{"compound": "Si2N2O", "system": "primary Si recoil, in sinoite (c < b < a), an atom bonded to 3 N and 1 O in a 200-atom cell at 0 K, recoiling along [-0.25 0.69 1], 46° off-bond, 0.5 Å from the O atom 3.3 Å ahead, one 46.9 eV recoil event", "method": "PBEsol on r²SCAN geometries", "remark": "not checked against measurements", "max. PE over trajectory frames (perfect lattice taken as zero) [eV]": 32.81}
{"compound": "cubic GaP", "space_group": "F-43m, No. 216", "system": "primary Ga recoil, one simulation of a primary knock-on atom with 4 bonds to phosphorus, 0 K cell of 144 atoms, launched with 14.3 eV roughly 3° off [111] and 3° from head-on toward a bonded neighbor, launch line passing 0.1 Å from the phosphorus atom 2.4 Å ahead", "method": "r²SCAN", "remark": "not checked against measurements", "max. PE over trajectory frames (perfect lattice taken as zero) [eV]": 12.30}
{"compound": "cubic AlAs", "space_group": "F-43m, No. 216", "system": "primary Al recoil, one simulation of a primary knock-on atom with 4 bonds to arsenic, 0 K cell of 144 atoms, launched with 24.8 eV roughly 3° off [111] and 3° from head-on toward a bonded neighbor, launch line passing 0.1 Å from the arsenic atom 2.5 Å ahead", "method": "r²SCAN molecular dynamics", "PE at 3.4 fs, referenced to the perfect lattice [eV]": 1.62, "PE at 5.17 fs, referenced to the perfect lattice [eV]": 4.70, "PE at 7.12 fs, referenced to the perfect lattice [eV]": 10.60, "PE at 11.09 fs, referenced to the perfect lattice [eV]": 18.88, "PE at 15.98 fs, referenced to the perfect lattice [eV]": 5.39, "PE at 24.24 fs, referenced to the perfect lattice [eV]": 2.01}
{"compound": "InGaZnO4", "system": "primary O recoil, Ga/Zn-ordered layered cell with b shortest and c longest, coordinated by 1 Ga and 3 In, 182-atom cell, 0 K, kick direction [-0.93 1 -0.13], 51° off the closest bond direction, missing the O atom 3.3 Å downrange by 0.7 Å, one MD trajectory at 20.6 eV recoil energy", "method": "r²SCAN molecular dynamics", "remark": "may be off, as a trajectory didn't conserve energy well", "PE at 312.97 fs, referenced to the perfect lattice [eV]": 11.84, "PE at 470.46 fs, referenced to the perfect lattice [eV]": 9.92}
{"compound": "cubic GaSb", "space_group": "F-43m, No. 216", "system": "primary Sb recoil, 17.2 eV transferred to an atom coordinated to 4 Ga, single event, 144 atoms per cell, 0 K, initial momentum along [-0.08 -1 -0.75], 33° off the direction to a bonded atom, Sb lying 4.3 Å downrange at a lateral offset of 0.7 Å", "method": "PBEsol on r²SCAN geometries", "remark": "not checked against measurements", "max. PE over trajectory frames (perfect lattice taken as zero) [eV]": 11.37}
{"compound": "ordered In0.5Ga0.5As", "system": "primary Ga recoil, CuAu-type ordered zincblende, As_4 first-neighbour shell, 144 atoms, T = 0 K, direction about 3° from [-1-1-1] and 68° to the closest bond, passing 2.2 Å from the In atom 3.5 Å ahead, one MD run with a 7.57 eV recoil", "method": "RPBE on r²SCAN geometries", "remark": "not checked against measurements", "max. PE over trajectory frames (perfect lattice taken as zero) [eV]": 5.47}
{"compound": "Si3N4", "system": "primary Si recoil, one simulation in a β-Si3N4-type supercell of 182 atoms at 0 K, 106 eV transferred to an atom bound to 4 nitrogen atoms, directed roughly 3° off [0001] and 31° off the direction of a bonded atom, along a line passing 0.1 Å from the silicon atom 2.9 Å further on", "method": "r²SCAN", "remark": "not checked against measurements", "max. PE over trajectory frames (perfect lattice taken as zero) [eV]": 76.23}
{"compound": "WS2", "system": "primary W recoil, 2H polytype, bonded to 6 S, 150-atom supercell at 0 K, r2SCAN+rVV10 lattice, recoil along [-1 0.73 0.27 -0.02], 55° off a bond direction, passing 0.8 Å from the W atom 3.1 Å ahead, single trajectory at 51.4 eV recoil", "method": "r²SCAN molecular dynamics", "PE at 1058.75 fs, referenced to the perfect lattice [eV]": 23.68, "PE at 1586.44 fs, referenced to the perfect lattice [eV]": 20.22}
{"compound": "Sb2Te3", "system": "primary Sb recoil, tetradymite, 140-atom cell, T = 0 K, lattice relaxed with r2SCAN+rVV10, knock-on atom with 6 Te neighbours, launched along [-0.38 -0.62 1 0.15], 31° from pointing straight at a bonded neighbour, 1.5 Å miss distance from the Te atom 2.6 Å ahead, one MD trajectory, recoil energy 7.57 eV", "method": "r²SCAN molecular dynamics", "PE at 8.04 fs, referenced to the perfect lattice [eV]": 0.19, "PE at 11.33 fs, referenced to the perfect lattice [eV]": 0.39, "PE at 18.08 fs, referenced to the perfect lattice [eV]": 1.09, "PE at 25.28 fs, referenced to the perfect lattice [eV]": 2.17, "PE at 38.17 fs, referenced to the perfect lattice [eV]": 3.38, "PE at 55.1 fs, referenced to the perfect lattice [eV]": 2.52}
{"compound": "HfO2", "system": "primary O recoil, baddeleyite-type monoclinic cell, a < b < c, β = 99°, recoil atom bonded to 3 Hf, 192-atom supercell at 0 K, PKA direction [0.56 1 0.7], 55° off the direction to a bonded neighbour, impact parameter 0.8 Å to the O atom 2.7 Å ahead, single trajectory, PKA energy 35.7 eV", "method": "r²SCAN molecular dynamics", "PE at 313.09 fs, referenced to the perfect lattice [eV]": 16.05, "PE at 470.59 fs, referenced to the perfect lattice [eV]": 12.64}
{"compound": "GaN", "space_group": "P63mc", "system": "recoiling Ga atom, wurtzite structure, bonded to 4 N, 192-atom cell at 0 K, kicked about 3° off [10-10], 59° from pointing at a bonded neighbour, on a line that passes 0.6 Å from the N atom 3.7 Å ahead, one trajectory after a recoil of 51.4 eV", "method": "r²SCAN", "remark": "not checked against measurements", "max. PE over trajectory frames (perfect lattice taken as zero) [eV]": 39.05}
{"compound": "hexagonal SiC", "space_group": "P63mc, No. 186", "system": "primary C recoil, 4H stacking, struck atom on one of the non-equivalent sites with 4 Si first neighbours, 0 K cell of 192 atoms, knock-on direction [0.01 0.04 -0.05 1], tilted 69° from the vector to a bonded neighbour, Si atom 3.1 Å ahead along the recoil line and 0.1 Å off it, individual trajectory with 67.5 eV initial kinetic energy", "method": "r²SCAN molecular dynamics", "PE at 2.4 fs, referenced to the perfect lattice [eV]": 3.93, "PE at 3.44 fs, referenced to the perfect lattice [eV]": 6.57, "PE at 4.86 fs, referenced to the perfect lattice [eV]": 12.15, "PE at 7.12 fs, referenced to the perfect lattice [eV]": 41.63, "PE at 10.87 fs, referenced to the perfect lattice [eV]": 19.04, "PE at 16.29 fs, referenced to the perfect lattice [eV]": 21.00}
{"compound": "SiO2", "system": "primary Si recoil, alpha-quartz phase, 4 bonds to oxygen, simulation cell of 180 atoms at 0 K, initial velocity roughly 3° from [10-10] and 50° from head-on to a bonded neighbour, O atom 4.0 Å forward along that line and 1.0 Å off it, one run with recoil energy 35.7 eV", "method": "HSE06 on r²SCAN geometries", "remark": "not checked against measurements", "max. PE over trajectory frames (perfect lattice taken as zero) [eV]": 28.15}
{"compound": "MoS2", "system": "primary S recoil, 2H, bonded to 3 Mo, 150-atom periodic cell, 0 K, lattice optimised with r2SCAN+rVV10, PKA direction about 3° off a bond, pointed at that neighbour, 3° from the closest bond, 47° off the c axis, path 0.1 Å from the Mo atom lying 2.4 Å ahead, E_R = 24.8 eV (single run)", "method": "RPBE on r²SCAN geometries", "remark": "not checked against measurements", "max. PE over trajectory frames (perfect lattice taken as zero) [eV]": 19.21}
{"compound": "InP", "space_group": "F-43m", "system": "recoiling P atom, bonded to 4 In, 144-atom cell at 0 K, kicked about 3° off [-1-1-1], 3° from pointing at a bonded neighbour, on a line that passes 0.1 Å from the In atom 2.5 Å ahead, one trajectory after a recoil of 17.2 eV", "method": "r²SCAN molecular dynamics", "remark": "may be off, as a trajectory didn't conserve energy well", "PE at 435.34 fs, referenced to the perfect lattice [eV]": 12.66, "PE at 650.77 fs, referenced to the perfect lattice [eV]": 10.87, "PE at 976.09 fs, referenced to the perfect lattice [eV]": 9.35}